post-reaction complex of the ligand exchange PtF6 + SiH2Cl2 → PtClF5 + SiH2ClF in the gas phase, triplet state by ωB97X-D3(BJ) → interatomic distance R(Pt-F) for the bond cleaved during the reaction 3.67 Å, Mayer bond order of the Pt–F bond broken in the reaction 0.00, interatomic distance R(Si-Cl) for the bond cleaved during the reaction 2.26 Å, Mayer bond order of the Si–Cl bond broken in the reaction 0.74, r_Pt–Cl (bond formed during the reaction) 2.32 Å, bond order (Mayer) of the Pt–Cl bond formed on going from reactants to products 0.60
OH(ad) on an Ir(111) slab preloaded with 1.9 acac ligands per nm², 1.61 nm² cell, acac: acetylacetonate by optB88-vdW//rev-vdW-DF2 (remark: the same calculation in rev-vdW-DF2 missed its lab check on clean surfaces) → E_f (vs. H2O(g), H2(g)) -0.04 eV
clean (10-10) face of beta-Si3N4, etch step HBr(g) → Br (on 1 Si) + H (on 1 N) (HBr splitting its H-Br bond, starting over Si and N), cell area 1.32 nm² by rev-vdW-DF2//r²SCAN+rVV10 (remark: not checked against measurements) → forward barrier from the adsorbed state 0.24 eV, transition-state energy relative to the separated reactants -0.47 eV, reverse barrier 1.56 eV
amorphous In-Zn-O with In:Zn = 5:1, O atom (bonded to 4 In; 2.13 Å from the defect) at an O vacancy (charge +2; the missing O was bonded to 4 In; nearest metals In at 2.3 Å, In at 2.7 Å, In at 2.7 Å, In at 2.9 Å and In at 3.5 Å) by r2SCAN meta-GGA (remark: such values missed their lab check; a learned potential made the glass; includes a lasting rearrangement of the glass) → C_Q (e²qQ/h) of ¹⁷O 2.45 MHz, EFG asymmetry parameter η 0.33
reaction Sc(CH3C(O)CHC(CH2)O)* → Sc* + CH3C(O)CHC(CH2)O* on Sc/Si-terminated ScSi(010) (axes c < a < b) by r²SCAN+rVV10//rev-vdW-DF2 (remark: this method puts whole depositions too far uphill) → ΔE_rxn (species adsorbed separately) 1.59 eV
nitrogen-containing SiO2 on the ±(0001) surfaces of 4H-SiC, interstitial H (charge -1; 0.2 Å into the amorphous SiO2 from the interface at the C face (000-1) of 4H-SiC; nearest its centre are H at 0.0 Å, C at 1.1 Å and O at 2.2 Å) in a stack by PBEsol on HSE06 geometries (remark: atoms' shifts narrowly missed their lab check; one small model of the interface; atoms move off their sites) → initial-state N 1s binding energy shift due to the defect, for a single atom 2.9 Å from the defect centre -0.45 eV, initial-state N 1s binding energy shift due to the defect, for a single atom 3.0 Å from the defect centre -0.42 eV, initial-state O 1s binding energy shift due to the defect, for a single atom 3.1 Å from the defect centre -0.16 eV, initial-state O 1s binding energy shift due to the defect, for a single atom 3.2 Å from the defect centre -0.44 eV, initial-state N 1s binding energy shift due to the defect, for a single atom 3.3 Å from the defect centre -0.34 eV, initial-state C 1s binding energy shift due to the defect, for a single atom 3.4 Å from the defect centre -0.42 eV
HfO2/SiO2 on Si0.5Ge0.5(001) pseudomorphically strained to Si, Si atom (bonded to 1 F at 1.60 Å, 1 O at 1.65 Å, 1 Si at 2.32 Å and 1 Ge at 2.33 Å; bonded to the added F; 0.8 Å into the Si0.5Ge0.5 from the Si0.5Ge0.5/SiO2 interface at the channel's upper face) at a Si dangling bond (backed by one Ge, one O and one Si) with added F (charge 0; 0.2 Å into the Si0.5Ge0.5 from the Si0.5Ge0.5/SiO2 interface at the channel's upper face) in a stack by r²SCAN ΔSCF on HSE06 geometries (remark: atoms' shifts narrowly missed their lab check; one small model of the interface; the alloy is an ordered stand-in; the frozen core made Si's shifts 12% too large in test molecules) → Si 2p XPS peak shift towards higher binding energy from the mean peak position inside defect-free Si0.5Ge0.5 1.91 eV
Cl-doped amorphous In-Ga-O (one Cl_O, In:Ga = 1:5), O site originally coordinated by three Ga atoms at 1.87, 1.91 and 1.92 Å by HISS (remark: a learned potential made the glass; not checked against measurements; one site in one model; includes a lasting rearrangement of the glass) → Fermi level, counted upwards from the conduction band minimum, at which the ion takes two electrons and parts into a neutral O vacancy and a distant ion (charge +1) -0.11 eV
corundum (Al2O3), defect pair of a Si-for-Al substitution and a Mg-for-Al substitution, charge -1, spin 1/2, about C1 symmetry, nucleus: O with 1 Si at 1.74 Å and 3 Al at 1.87 to 2.12 Å, 1.74 Å from the atom with the most spin by PBEsol on HSE06 geometries (remark: this charge is never the stable one) → ¹⁷O A_iso -114 MHz, uniaxial hyperfine constant b of the oxygen-17 nucleus (A∥ = a + 2b) -7.50 MHz, nuclear quadrupole coupling constant of ¹⁷O -2.93 MHz, net unpaired spin inside the atomic Voronoi polyhedron 0.055 electrons
monoclinic HfO2, defect pair of a Nb-for-Hf substitution and a Ca-for-Hf substitution, energetically preferred configuration in each charge state by DD-r²SCAN (remark: not checked against measurements) → lowest diagonal component of the elastic dipole tensor in its principal axes, for charge state -1 and a Fermi level at the valence band edge (positive if it swells the crystal) 2.1 eV, median eigenvalue of Pij for q = -1 and EF = Ev (positive = lattice expansion) 4.8 eV, maximum principal elastic dipole, charge -1, EF − E_VBM = 0 (positive for expansion) 9.8 eV
(2×1) Ge(100) with one hydrogen atom chemisorbed on each atom of the surface dimers, etch step (*Ge)2GeCl2 → the surface without it + GeCl2(g) (GeCl2 leaving; once the site has reacted with 1 HCl), cell area 1.28 nm² by HSE06-D3(BJ)//r²SCAN+rVV10 with a ωB97M-V cluster correction (remark: r2SCAN+rVV10 missed its lab check on desorption) → reaction energy to separated products 2.89 eV, desorption energy E_des of the volatile product 0.73 eV
amorphous Ga-Zn-O with Ga:Zn = 2:1, O atom (bonded to 3 Ga and 1 Zn; 2.63 Å from the defect) at an O vacancy holding one H (charge +1; as H on metal; the missing O was bonded to 3 Ga; nearest metals Ga at 1.7 Å, Ga at 2.1 Å, Ga at 3.0 Å, Ga at 3.0 Å and Zn at 3.1 Å) by HSE06 on r²SCAN geometries (remark: such values missed their lab check; a learned potential made the glass) → C_Q (e²qQ/h) of ¹⁷O -2.79 MHz
vanadium in place of an titanium atom in amorphous Ti35Al15N50, averaged over sites by PBEsol on r²SCAN geometries (remark: not checked against measurements; a learned potential made the glass; only 2 sites gave a value; sites were chosen for an easy hop of the host's atom) → attractive interaction energy with a neighbouring Ti vacancy (negative if repulsive) -0.20 eV, activation energy of the vacancy hop relative to that of Ti itself (difference in barriers minus vacancy binding) 0.56 eV
zircon-type HfSiO4, Cu-for-Hf substitution, charge +1, spin 2, about C1 symmetry, nucleus: Cu with 5 O at 1.93 to 2.06 Å, part of the defect and with the most spin by HSE06 hybrid DFT (remark: transition-metal guests' couplings missed their lab check; a lower, rearranged state exists; much of the isotropic part may be the PAW potential's error; the orbital term is left out, and may be large) → Fermi contact contribution to the ⁶³Cu hyperfine coupling -139 MHz
Si diffusion along the Σ13 (510)[001] symmetric tilt grain boundary in bcc Mo by r2SCAN meta-GGA (remark: this method missed its lab check) → diffusion activation energy along [001], including any defect formation 2.57 eV
ZrSiO4 (space group I41/amd), Y on Zr's site, charge 0, spin 1/2, about C1 symmetry, nucleus: O with 1 Si at 1.64 Å and 2 Zr at 2.16 to 2.28 Å, 2.69 Å from the atom with the most spin by HSE06 hybrid DFT (remark: the defect's images may have set the spin's place) → oxygen-17 hyperfine interaction tensor eigenvalue closest to zero -2.28 MHz, ¹⁷O A-tensor eigenvalue of intermediate magnitude -2.40 MHz, largest-magnitude principal value of the ¹⁷O hyperfine tensor -10.0 MHz, core spin-polarisation contribution to A_iso(¹⁷O) 1.92 MHz
monoclinic ZrO2 (space group #14), C at an interstitial site, total magnetic moment 0 μB for q = +4 and 1 μB for q = +3, metastable configuration at q = +3 by DD-r²SCAN (remark: one charge is never the lowest (negative U)) → (4+/3+) transition level above the valence band 3.43 eV, (4+/3+) transition level below the conduction band 2.58 eV
hydroxylated bixbyite Y2O3(111), with 3.1 bridging OH per nm², Ti atom (in Cl3Ti; bonded to 3 Cl, and to 2 O of the surface) of the adsorbed product of the step O-H* + TiCl4 → O-TiCl3* + HCl, coverage 0.52 per nm² by HSE06 ΔSCF on r²SCAN+rVV10 geometries (remark: not checked against measurements; the product may have lower forms; less sure, as electrons probably drifted into a level that the hole pulls down; less sure for a transition metal in a compound) → titanium 2p3/2 core-electron binding energy shift (ΔCEBE) from Ti bonded to 4 Cl in gaseous TiCl4 -4.08 eV
a-In2O3, O atom (neighbours In at 2.12 Å (which has 6 O), In at 2.13 Å (5 O), In at 2.17 Å (6 O), In at 2.17 Å (6 O)), melt-quench model no. 6, without defects by r²SCAN ΔSCF (remark: not checked against measurements; a learned potential made the glass) → O 1s core-level shift (CLS) from the mean O binding energy in the pristine film 0.01 eV
a Si dangling bond (backed by two Si and one O) near the interface of SiO2 on Si(001) (model 3), 0.7 Å into the Si from interface 2, total charge 0, reaction: Si-H + H′2 → Si-H′ + HH′ by RPBE (remark: one path at one site in one model; the same calculation in HSE06 missed its lab check) → reactant-state energy measured from the neutral passivated site and a gas-phase H2 molecule at infinite separation 1.11 eV, transition-state energy ETS referenced to the isolated neutral passivated dangling bond and H2(g) 2.44 eV
amorphous indium gallium zinc oxide with an atomic ratio of In:Ga:Zn = 1:4:1, O atom (of a hydroxyl; neighbours Ga at 1.85 Å (which has 5 O), Zn at 1.94 Å (4 O); H at 0.989 Å; 0.99 Å from the defect) at an O vacancy holding two H (charge +2; as one H on metal and a hydroxyl; the missing O was bonded to 3 Ga and 1 Zn; nearest metals Ga at 1.8 Å, Ga at 2.0 Å, Ga at 2.4 Å, Zn at 2.7 Å and Ga at 3.5 Å) by r²SCAN ΔSCF (remark: a learned potential made the glass; without the cell's charged background, about 0.2 eV higher per unit of positive charge) → O 1s core-level shift (CLS) from the mean O binding energy in the pristine film 0.89 eV
aqueous NH3 + Si(OSiH3)3-OH (SiO2 cluster model), fourth transition state of Si-O bond cleavage, 3 further explicit waters, etchant at 1 mol/L, associative path; at this point: Si-O breaks by B3LYP-D4/C-PCM → Si–O distance to the leaving group 2.218 Å
h-BN (space group P63/mmc), C on B's site next to a vacancy of N, at the measured lattice, charge +1, spin 1/2, about C2v symmetry, nucleus: B with 3 N at 1.42 to 1.48 Å, 2.42 Å from the atom with the most spin, mean of 2 alike by HSE06 hybrid DFT (remark: in a test radical the isotropic part was over 25% off the all-electron value) → smallest-magnitude principal value of the ¹¹B hyperfine tensor 22.9 MHz, ¹¹B principal hyperfine component A2 (intermediate in magnitude) 22.9 MHz, largest-magnitude principal value of A(¹¹B) 32.2 MHz, core spin-polarisation contribution to the ¹¹B Fermi contact term -2.82 MHz
hydroxylated hexagonal La2O3(0001), with 10.0 OH per nm², reaction O-H* + La(iPrCp)3 → O-La(iPrCp)2* + iPrCpH (first ligand exchange), 1.20 nm² cell by r²SCAN+rVV10 → ZPE correction to the adsorption energy of the unreacted adsorbed state -0.03 eV, zero-point vibrational energy (ZPVE) correction to the reaction energy between separated reactants and separated products 0.01 eV
aqueous cleavage of the Si-O bond of Si(CH=CH2)(CH3)2-OSiH3 (a cluster model of a silylated oxide or low-k film) by water, 3 additional explicit water molecules, pure water, direct pathway without an adduct by r²SCAN-D4/SMD//B3LYP-D4 (remark: this method missed its lab check) → Gibbs energy of activation at 25 °C taken as the largest increase from the reactants or any preceding minimum 124.2 kJ/mol, common logarithm of the transition-state theory (TST) rate per bond per second in pure water at 25 °C -9.0
NiSi2 (space group Fm-3m), Pd migration by the vacancy mechanism, on Si's site, paired with a vacancy of Si by PBEsol on r²SCAN geometries (remark: not checked against measurements; a lower, disordered structure isn't counted; may not be converged with the cell's size) → Eb(solute–vacancy), with Eb > 0 for attraction -0.31 eV
AlF adsorbed on the (10-11) facet of Ni2Al3 with Al as the terminating layer by r²SCAN+rVV10//rev-vdW-DF2 (remark: the same calculation in rev-vdW-DF2 missed its lab check) → Ead (negative = bound) -2.42 eV, E_f [reference phases: Al(s), HF(g), H2(g)] -1.96 eV
amorphous In-Zn-O with In:Zn = 1:3, O atom (bonded to 1 In and 3 Zn; 2.96 Å from the defect) at an O vacancy holding one H (charge +1; as H on metal; the missing O was bonded to 1 In and 3 Zn; nearest metals Zn at 1.8 Å, In at 2.1 Å, Zn at 2.5 Å, Zn at 2.6 Å and Zn at 2.9 Å) by HSE06 on r²SCAN geometries (remark: such values missed their lab check; a learned potential made the glass) → C_Q (e²qQ/h) of ¹⁷O 4.15 MHz
Tl-doped Si3Ge (P-4m2, 3.12% of Ge sites substituted, 3.8×10²⁰ cm⁻³), atomically ordered alloy, neutral dopants on a regular lattice, r2SCAN cell of the dopant-free crystal, SOC off by r2SCAN meta-GGA (remark: not checked against measurements) → valence band maximum relative to the Fermi level 0.181 eV, conduction band minimum relative to the Fermi level 0.591 eV
amorphous Ga-Zn-O with Ga:Zn = 5:1, O atom (bonded to 2 Ga and 1 Zn; 3.25 Å from the defect) at interstitial H (charge +1; as a hydroxyl; nearest metals Ga at 2.5 Å, Ga at 2.6 Å, Ga at 2.6 Å, Ga at 2.7 Å and Ga at 3.3 Å) by HSE06 on r²SCAN geometries (remark: such values missed their lab check; a learned potential made the glass; includes a lasting rearrangement of the glass) → C_Q (e²qQ/h) of ¹⁷O 6.27 MHz
ordered ZnSe0.25S0.75 (space group #215), Er-for-Zn substitution, ordered alloy by HSE06 hybrid DFT (remark: this method missed its lab check) → highest stable defect charge state 1 e, lowest stable charge state 0.00 e
HfB2 (space group #191), AlB2-type phase, stretched in the [2-1-10] direction under uniaxial stress conditions by r2SCAN meta-GGA (remark: past the first instability in r2SCAN) → spacing of the B-B neighbours stretched most by the load at 12.5% strain in tension 2.001 Å, spacing of the B-B neighbours stretched most by the load at 15% strain in tension 2.037 Å, spacing of the B-B neighbours stretched most by the load at 17.5% strain in tension 2.073 Å, spacing of the B-B neighbours stretched most by the load at 20% strain in tension 2.110 Å, spacing of the B-B neighbours stretched most by the load at 22.5% strain in tension 2.148 Å, spacing of the B-B neighbours stretched most by the load at 25% strain in tension 2.182 Å